According to r2SCAN with a full core hole, an O atom (neighbours Ga at 1.81 Å (which has 4 O), Zn at 1.92 Å (5 O), Zn at 1.94 Å (4 O)) in a-In–Ga–Zn–O with cation ratio In:Ga:Zn = 1:3:6 (defect-free, melt-quenched sample 6, broadened by 1 eV, energy scale aligned to the experimental peak of ZnO) (remark: such values missed their lab check; a learned potential made the glass) has an onset of the O K-edge absorption (where the cross-section reaches 0.25 Mb) of 532.15 eV, a centroid of the O K-edge absorption (over 528 to 548 eV) of 538.73 eV, a peak energy of the O K-edge absorption (1st of 3 peaks) of 534.9 eV, a peak energy of the O K-edge absorption (2nd of 3 peaks) of 536.9 eV and a peak energy of the O K-edge absorption (3rd of 3 peaks) of 542.9 eV.
According to r2SCAN with half a core hole, the mean spectrum of 48 random O atoms in a-In–Ga–Zn–O with cation ratio In:Ga:Zn = 4:2:3 (without defects, with a broadening of 1 eV, energy calibration based on the measured peak position of ZnO) (remark: such values missed their lab check; a learned potential made the glass) has an onset of the O K-edge absorption (where the cross-section reaches 0.25 Mb) of 531.70 eV, a centroid of the O K-edge absorption (over 528 to 548 eV) of 538.78 eV, a peak energy of the O K-edge absorption (1st of 2 peaks) of 535.0 eV and a peak energy of the O K-edge absorption (2nd of 2 peaks) of 538.2 eV.
At the r2SCAN with half a core hole level, an O atom (neighbours Ga at 1.79 Å (which has 4 O), Zn at 1.97 Å (4 O), In at 2.06 Å (5 O); 2.7 Å from the defect) at an O vacancy (charge +2; the missing O was bonded to 2 Ga and 1 Zn; nearest metals Zn at 2.6 Å, Ga at 2.9 Å, Ga at 3.0 Å, Zn at 3.1 Å and Zn at 3.2 Å) in a-In–Ga–Zn–O with cation ratio In:Ga:Zn = 1:1:2 (1 eV line broadening, absolute energy scale set by the measured peak of ZnO) (remark: such values missed their lab check; a learned potential made the glass; includes a lasting rearrangement of the glass) shows an onset of the O K-edge absorption (where the cross-section reaches 0.25 Mb) of 531.87 eV, a centroid of the O K-edge absorption (over 528 to 548 eV) of 538.73 eV, a peak energy of the O K-edge absorption (1st of 3 peaks) of 535.7 eV, a peak energy of the O K-edge absorption (2nd of 3 peaks) of 543.2 eV and a peak energy of the O K-edge absorption (3rd of 3 peaks) of 546.7 eV.
According to r2SCAN with half a core hole, an O atom (neighbours Ga at 1.85 Å (which has 4 O), Ga at 1.85 Å (4 O), Zn at 1.99 Å (5 O)) in gallium zinc oxide (amorphous, 5 Ga per 1 Zn) (defect-free, melt-quenched sample 6, broadened by 1 eV, energy scale aligned to the experimental peak of ZnO) (remark: such values missed their lab check; a learned potential made the glass) has an onset of the O K-edge absorption (where the cross-section reaches 0.25 Mb) of 532.82 eV, a centroid of the O K-edge absorption (over 528 to 548 eV) of 539.32 eV, a peak energy of the O K-edge absorption (1st of 3 peaks) of 534.5 eV, a peak energy of the O K-edge absorption (2nd of 3 peaks) of 538.7 eV and a peak energy of the O K-edge absorption (3rd of 3 peaks) of 544.5 eV.
According to LAK with a full core hole on r2SCAN geometries, an O atom (neighbours Zn at 2.02 Å (which has 4 O), In at 2.04 Å (4 O), Zn at 2.13 Å (4 O), In at 2.23 Å (6 O); 2.51 Å from the defect) at an O vacancy (charge +2; the missing O was bonded to 2 In and 2 Zn; nearest metals In at 2.1 Å, Zn at 2.2 Å, In at 2.6 Å, Zn at 2.8 Å and In at 3.4 Å) in a-In–Ga–Zn–O with cation ratio In:Ga:Zn = 5:1:3 (1 eV line broadening, absolute energy scale set by the measured peak of ZnO) (remark: such values missed their lab check; a learned potential made the glass) has an onset of the O K-edge absorption (where the cross-section reaches 0.25 Mb) of 531.03 eV, a centroid of the O K-edge absorption (over 528 to 548 eV) of 538.03 eV, a peak energy of the O K-edge absorption (1st of 4 peaks) of 533.0 eV, a peak energy of the O K-edge absorption (2nd of 4 peaks) of 535.6 eV, a peak energy of the O K-edge absorption (3rd of 4 peaks) of 538.6 eV and a peak energy of the O K-edge absorption (4th of 4 peaks) of 540.8 eV.
At the LAK with a full core hole on r2SCAN geometries level, an O atom (neighbours Ga at 1.88 Å (which has 4 O), Ga at 2.02 Å (5 O), In at 2.29 Å (5 O), In at 2.39 Å (6 O)) in amorphous In-Ga-Zn oxide (In:Ga:Zn = 3:2:1) (defect-free, quenched sample 4, 1 eV broadening, energy scale calibrated to ZnO's measured peak) (remark: such values missed their lab check; a learned potential made the glass) shows an onset of the O K-edge absorption (where the cross-section reaches 0.25 Mb) of 532.05 eV, a centroid of the O K-edge absorption (over 528 to 548 eV) of 538.52 eV, a peak energy of the O K-edge absorption (1st of 4 peaks) of 534.0 eV, a peak energy of the O K-edge absorption (2nd of 4 peaks) of 536.3 eV, a peak energy of the O K-edge absorption (3rd of 4 peaks) of 539.3 eV and a peak energy of the O K-edge absorption (4th of 4 peaks) of 542.9 eV.
At the r2SCAN with half a core hole level, an O atom (neighbours Ga at 1.85 Å (which has 4 O), Ga at 1.86 Å (4 O), Ga at 1.93 Å (3 O); 3.13 Å from the defect) at an O vacancy (charge 0; the missing O was bonded to 3 Ga; nearest metals Ga at 1.4 Å, Ga at 1.6 Å, Ga at 2.3 Å, Ga at 3.4 Å and Zn at 3.4 Å) in gallium zinc oxide (amorphous, 2 Ga per 1 Zn) (1 eV line broadening, absolute energy scale set by the measured peak of ZnO) (remark: such values missed their lab check; a learned potential made the glass) shows an onset of the O K-edge absorption (where the cross-section reaches 0.25 Mb) of 533.08 eV, a centroid of the O K-edge absorption (over 528 to 548 eV) of 539.34 eV, a peak energy of the O K-edge absorption (1st of 3 peaks) of 536.0 eV, a peak energy of the O K-edge absorption (2nd of 3 peaks) of 538.8 eV and a peak energy of the O K-edge absorption (3rd of 3 peaks) of 546.0 eV.
At the r2SCAN with a full core hole level, the O atom (of those within 4 Å) whose 1s level changes most at an O vacancy (charge 0) in indium gallium oxide (amorphous, 1 In per 5 Ga) (remark: such values missed their lab check; a learned potential made the glass; some sites include a lasting rearrangement of the glass) shows an onset of the O K-edge absorption (where the cross-section reaches 0.25 Mb, with 1 eV broadening, calibrated to ZnO's measured peak, mean over 32 sites) of 532.08 eV, an onset of the O K-edge absorption (where the cross-section reaches 0.25 Mb, with 1 eV broadening, calibrated to ZnO's measured peak, lowest of 32 sites) of 531.16 eV, an onset of the O K-edge absorption (where the cross-section reaches 0.25 Mb, with 1 eV broadening, calibrated to ZnO's measured peak, highest of 32 sites) of 533.06 eV, a scatter (1σ) of the onset of the O K-edge absorption (over 32 sites) of 0.52 eV, an onset of the O K-edge absorption (where the cross-section reaches 0.25 Mb, with 1 eV broadening, calibrated to ZnO's measured peak, mean over the 4 sites where it's bonded to 2 Ga) of 531.42 eV and an onset of the O K-edge absorption (where the cross-section reaches 0.25 Mb, with 1 eV broadening, calibrated to ZnO's measured peak, mean over the 15 sites where it's bonded to 3 Ga) of 532.31 eV.
At the r2SCAN with half a core hole level, an O atom (neighbours Ga at 1.80 Å (which has 4 O), Zn at 1.91 Å (4 O), Zn at 1.92 Å (4 O)) in gallium zinc oxide (amorphous, 1 Ga per 2 Zn) (defect-free, melt-quenched sample 5, broadened by 1 eV, energy scale aligned to the experimental peak of ZnO) (remark: such values missed their lab check; a learned potential made the glass) shows an onset of the O K-edge absorption (where the cross-section reaches 0.25 Mb) of 532.15 eV, a centroid of the O K-edge absorption (over 528 to 548 eV) of 539.49 eV, a peak energy of the O K-edge absorption (1st of 2 peaks) of 534.5 eV and a peak energy of the O K-edge absorption (2nd of 2 peaks) of 538.6 eV.
At the r2SCAN with a full core hole level, an O atom (neighbours Ga at 1.84 Å (which has 4 O), Ga at 2.08 Å (5 O), In at 2.18 Å (6 O)) in amorphous In-Ga-Zn oxide (In:Ga:Zn = 1:3:2) (defect-free, quenched sample 6, 1 eV broadening, energy scale calibrated to ZnO's measured peak) (remark: such values missed their lab check; a learned potential made the glass) shows an onset of the O K-edge absorption (where the cross-section reaches 0.25 Mb) of 532.16 eV, a centroid of the O K-edge absorption (over 528 to 548 eV) of 538.22 eV, a peak energy of the O K-edge absorption (1st of 2 peaks) of 534.2 eV and a peak energy of the O K-edge absorption (2nd of 2 peaks) of 537.9 eV.
According to r2SCAN with a full core hole, an O atom (neighbours Ga at 1.82 Å (which has 3 O), Ga at 1.84 Å (4 O); 2.78 Å from the defect) at an O vacancy (charge 0; the missing O was bonded to 1 In and 2 Ga; nearest metals Ga at 1.6 Å, Ga at 1.7 Å, In at 2.0 Å, Ga at 3.0 Å and Ga at 3.3 Å) in a-In–Ga–Zn–O with cation ratio In:Ga:Zn = 1:4:1 (1 eV line broadening, absolute energy scale set by the measured peak of ZnO) (remark: such values missed their lab check; a learned potential made the glass) has an onset of the O K-edge absorption (where the cross-section reaches 0.25 Mb) of 531.32 eV, a centroid of the O K-edge absorption (over 528 to 548 eV) of 538.41 eV, a peak energy of the O K-edge absorption (1st of 4 peaks) of 532.3 eV, a peak energy of the O K-edge absorption (2nd of 4 peaks) of 537.2 eV, a peak energy of the O K-edge absorption (3rd of 4 peaks) of 541.4 eV and a peak energy of the O K-edge absorption (4th of 4 peaks) of 545.8 eV.
According to r2SCAN with a full core hole, an O atom (of a hydroxyl; neighbours Zn at 1.97 Å (which has 4 O), Zn at 2.06 Å (4 O), Ga at 2.10 Å (5 O); H at 0.984 Å; 0.98 Å from the defect) at interstitial H (charge +1; as a hydroxyl; nearest metals Zn at 2.3 Å, Zn at 2.5 Å, Ga at 2.7 Å, Ga at 3.0 Å and In at 3.0 Å) in a-InGaZnO4 obtained at a quenching rate of 270 K ps⁻¹ (1 eV line broadening, absolute energy scale set by the measured peak of ZnO) (remark: such values missed their lab check; a learned potential made the glass) has an onset of the O K-edge absorption (where the cross-section reaches 0.25 Mb) of 533.88 eV, a centroid of the O K-edge absorption (over 528 to 548 eV) of 539.55 eV, a peak energy of the O K-edge absorption (1st of 2 peaks) of 536.6 eV and a peak energy of the O K-edge absorption (2nd of 2 peaks) of 539.1 eV.